Computed values

orthorhombic Y2HfNiCu2Al3 in Amm2 | r²SCAN | bulk modulus 103 GPa
orthorhombic ZrNi5P2 in Immm | r²SCAN | bulk modulus 206 GPa